Calculated properties

HSE06 ΔSCF on r2SCAN+rVV10 geometries predicts that a surface Hf atom (bonded to 5 O; 3.1 Å below the adsorbate-free surface's top heavy atom) beside reacted SiH2 (turned into H3OSi (with OH from the slab, on O)) on amorphous HfO2 bearing 6.7 OH groups per square nanometer (coverage 0.84 × 10¹⁴ cm⁻²) (remark: its lab check passed, but had no case like this; one small patch, and a learned potential made the glass; other products may be lower; less sure, as electrons probably drifted into a level that the hole pulls down; less sure for a transition metal in a compound) has a core-level Hf 4f7/2 binding-energy shift (relative to the substrate's own line) of -0.33 eV.

HSE06 predicts that the Ti_{Mg}–V_{O} complex in B1 magnesium oxide (charge -1, spin 3/2, about C4v symmetry, nucleus: O with 5 Mg at 2.01 to 2.12 Å and 1 Ti at 2.24 Å, 2.24 Å from the atom with the most spin, mean of 4 alike) has a principal ¹⁷O hyperfine value (smallest in size) of 1.01 MHz, a principal ¹⁷O hyperfine value (middle in size) of -2.40 MHz, a principal ¹⁷O hyperfine value (largest in size) of -3.39 MHz and a core-polarization part of the isotropic ¹⁷O hyperfine coupling of 1.28 MHz.

rev-vdW-DF2 predicts that substitutional Rh at a site 1.5 Å below the W(100) surface has a height of Rh above the clean surface's top atoms of -1.07 Å, a displacement of Rh from the lattice site of 0.41 Å, a distance from Rh to the nearest W of 2.76 Å, a Bader charge of Rh of -0.70 e and a largest displacement of a host atom of 0.55 Å.

HSE06 gives the Rh_{i} defect in beta-silicon nitride (P63/m, #176) (charge -2, spin 1/2, about C3h symmetry, nucleus: N with 3 Si at 1.73 to 1.78 Å and 1 Rh at 2.55 Å, 2.55 Å from the atom with the most spin, mean of 3 alike) (remark: this charge is never the stable one) a principal ¹⁴N hyperfine value (smallest in size) of 13.4 MHz, a principal ¹⁴N hyperfine value (middle in size) of 13.6 MHz, a principal ¹⁴N hyperfine value (largest in size) of 21.6 MHz and a core-polarization part of the isotropic ¹⁴N hyperfine coupling of -2.52 MHz.

ωB97M-V//ωB97X-D3(BJ) predicts that the gas-phase dissociation MnCp(CO)(PH3)⁺ → Mn(CO)(PH3)⁺ + Cp (remark: not checked against measurements; a ground state's spin is unsure) has a dissociation energy at 0 K of 3.33 eV.

CCSD(T)//ωB97X-D3(BJ) predicts that the gas-phase dissociative ionization e⁻ + InMe(OtBu) → InMe⁺ + OtBu + 2 e⁻ (remark: not checked against measurements) has a thermochemical threshold energy at 0 K of 9.43 eV.

LC-ωPBE-D3(BJ)/SMD//B3LYP-D4 with no outer waters predicts that the aqueous conversion of [Sn(C3H3O4)(H2O)3]⁺ (distorted seesaw, singlet, ligand bound by 1 carboxyl O, protonated at carboxyl O) to [Sn(C3H3O4)(H2O)4]⁺ (square pyramidal, singlet, ligand bound by 1 carboxyl O, protonated at carboxyl O) (balanced by liquid water; ligand, in any protonation state: malonate) (remark: not checked against measurements) has a standard Gibbs energy change at 25 °C of 7.1 kJ/mol.

HSE06 predicts that an As vacancy with added O near the interface of Al2O3 on cation-terminated In0.5Ga0.5As(001) (2.0 Å into the In0.5Ga0.5As from interface 1, the upper cation-terminated (001) face of In0.5Ga0.5As against Al2O3) (remark: one site in one model; includes a wider rearrangement of the stack; not checked against measurements) has a binding energy (positive if bound) relative to a free O atom (charge +1 before and after) of 5.66 eV, a binding energy (positive if bound) relative to a free O atom (charge 0 before and after) of 5.33 eV, a binding energy (positive if bound) relative to a free O atom (charge -1 before and after) of 5.20 eV, a binding energy (positive if bound) relative to a free O atom (Fermi level at the VBM of In0.5Ga0.5As) of 5.66 eV, a binding energy (positive if bound) relative to a free O atom (Fermi level at mid-gap of In0.5Ga0.5As) of 5.66 eV and a binding energy (positive if bound) relative to a free O atom (Fermi level at the CBM of In0.5Ga0.5As) of 5.66 eV.